DFT-HSE06 gives CuC4N6 [P42/mnm] a net magnetic moment of 0.1 μB per atom.
DFT (LDA) predicts that trigonal Mn₂Co₃Ge [P3̄m1] has a net magnetic moment of 1.5 μB per atom.